Simulation summary

Compound  Space group  System  Theory  Remark  Result
BiYO₂I₂  #99  -  rVV10  without LO-TO splitting  ω_max(Γ) 450 cm^-1
TiNbRu2  Cmcm  -  LDA  doubtful: the average over energy may be far from the value at the Fermi level itself, and can even change the other way  N(E) within ~0.2 eV of E_F 1.124 states/eV per atom
ordered In₂S₀.₅Se₁.₅Te  #160  -  r2SCAN+D3(BJ)  -  mean atomic volume 26.7 Å³ per atom
ordered V₂Te₀.₅Se₀.₅  #74  -  HSE06+D3(BJ)  -  E_form -0.38 eV per atom
La2AgSi  Fm-3m  -  PBEsol  without LO-TO splitting  ω_max(Γ) 190 cm^-1
Hf₈CN  #225  same cell size and shape as Ti₈CN  LDA  -  N(E) within ~0.2 eV of E_F 0.716 states/eV per atom
Hg₇S₄Te₃  #160  -  PET-OMat-S (machine-learned potential)  without LO-TO splitting  ω_max(Γ) 256 cm^-1
Cu₂AgAsS₄  #31  -  PBEsol  -  frequency of the lowest Γ-point optical mode (negative values denote imaginary frequencies) 41.56 cm^-1